Simulation summary

r²SCAN+rVV10//rev-vdW-DF2 gives COOH adsorbed on Ru(0001) precovered with 1.3 PhEt per nm² (1.59 nm² cell, PhEt: ethylbenzene) (remark: the same calculation in rev-vdW-DF2 missed its lab check on clean surfaces; the clean surface's cell may differ in width) a change in adsorption energy from the clean surface (positive if weaker) of -0.30 eV.